rupture of the Si–Br bond of the post-halogen-etch silicon model cluster SiH₂(SiH₃)–Br by HF(aq), 1 M etchant, 3 more waters treated explicitly, associative channel; LC-ωPBE-D3(BJ)/SMD//B3LYP-D4 (remark: this method missed its lab check; no saddle was found, so a constrained structure stands in for it); Gibbs energy of the Si–Br cleavage transition state (TS2) at 25 °C measured from the reactants at infinite separation 4.9 kJ mol⁻¹
quartz-type germanium dioxide, Hf_Ge-Si_Ge complex, charge +1, spin 1/2, about C1 symmetry, nucleus: Hf with 4 O at 1.90 to 2.10 Å, part of the defect, 2.1 Å from the atom with the most spin; hybrid DFT (HSE06) (remark: HSE06, which gave the structure, may spread the hole too far; the isotropic part lacks core polarization); ¹⁷⁷Hf isotropic hyperfine parameter a_iso -24.3 MHz; ¹⁷⁷Hf dipolar HFC A_dip (A∥ = A_iso + 2A_dip) 1.38 MHz